Calculations on monoclinic ordered Pb3Zn2SeTe0.5S3.5 (Pm, monoclinic) with WC (remark: doubtful: it includes the strain energy of another functional's geometry) yield an E_form of -0.54 eV atom⁻¹.
In experiments on GeSe2 (phase not stated), the formation enthalpy is -90 kJ/mol (298 K). With r²SCAN-L, we obtain for GeSe2 (P41212) an E_form of -0.22 eV atom⁻¹.
With DFT (r2SCAN), we obtain for TiTa2NiSi4 (Pm) an E_form of -0.41 eV atom⁻¹.
Calculations on tetragonal PdPt4Ni3 (I4/mmm, tetragonal) with AM05 (remark: doubtful: it includes the strain energy of another functional's geometry) yield an E_form of -0.06 eV atom⁻¹.
Calculations on tetragonal Ti2Co4AgIr (P4/mmm, tetragonal) with r²SCAN-L (remark: doubtful: it includes the strain energy of another functional's geometry) yield an E_form of -0.15 eV atom⁻¹.
With r²SCAN+SOC, we obtain for tetragonal Nb8Ga (I4/mmm, tetragonal) an E_form of -0.09 eV atom⁻¹.
With MACE-MPA-0 (machine-learned potential), we obtain for Sc2NiAl3 (R-3m) an E_form of -0.59 eV atom⁻¹.
Calculations on hexagonal Mo2TiN (P63/mmc, hexagonal) with DFT (r2SCAN) (remark: doubtful: it includes the strain energy of another functional's geometry) yield an E_form of -0.16 eV atom⁻¹.
Calculations on tetragonal BaZrSe3 (I4/mcm, tetragonal) with DFT-PBEsol yield an E_form of -1.65 eV atom⁻¹.
With optB88-vdW, we obtain for monoclinic Hf2Ta3Si4 (P21/c, monoclinic) (remark: doubtful: it includes the strain energy of another functional's geometry) an E_form of -0.67 eV atom⁻¹.
Calculations on orthorhombic UCo2Ni2In (Imm2, orthorhombic) with MACE-MPA-0 (machine-learned potential) yield an E_form of -0.12 eV atom⁻¹.
Calculations on tetragonal Ti2W2AgCu5 (P4mm, tetragonal) with WC (remark: doubtful: it includes the strain energy of another functional's geometry) yield an E_form of 0.13 eV atom⁻¹.
With DFT-PBEsol, we obtain for cubic BeIn5O8 (F-43m, cubic) an E_form of -1.60 eV atom⁻¹.
With DFT-PBEsol, we obtain for tetragonal ScPt2Co (P4/mmm, tetragonal) an E_form of -0.76 eV atom⁻¹.
Calculations on hexagonal SrPtZn4 (P-6m2, hexagonal) with SevenNet-l3i5 (machine-learned potential) yield an E_form of -0.46 eV atom⁻¹.
Calculations on Cr3Fe3Ga2 (Pmmm) with DFT (r2SCAN) (remark: doubtful: it includes the strain energy of another functional's geometry) yield an E_form of 0.11 eV atom⁻¹.
Calculations on MgZn3SeTe3 (Amm2) with GAM (remark: doubtful: it includes the strain energy of another functional's geometry) yield an E_form of -0.35 eV atom⁻¹.
With DFT (r2SCAN), we obtain for monoclinic TiTaO4 (C2/m, monoclinic) an E_form of -3.13 eV atom⁻¹.
With DFT (r2SCAN), we obtain for tetragonal ordered Cd0.75Hg0.25S0.75Se0.25 (P4/mmm, tetragonal) an E_form of -0.52 eV atom⁻¹.
Calculations on triclinic Pd4Ge (P-1, triclinic) with PET-OMat-S (machine-learned potential) yield an E_form of -0.36 eV atom⁻¹.
Calculations on orthorhombic YTaBi2O8 (Imm2, orthorhombic) with SevenNet-0 (machine-learned potential) yield an E_form of -2.10 eV atom⁻¹.
With vdW-DF3-opt1, we obtain for PtCu (Cmmm) (remark: doubtful: it includes the strain energy of another functional's geometry) an E_form of -0.10 eV atom⁻¹.
With DFT (r2SCAN), we obtain for orthorhombic ZrAlGe (Cmcm, orthorhombic) an E_form of -0.57 eV atom⁻¹.
With PET-MAD-S 1.6+D3(BJ) (machine-learned potential), we obtain for monoclinic C6F4I2 (P21/c, monoclinic) an E_form of -0.60 eV atom⁻¹.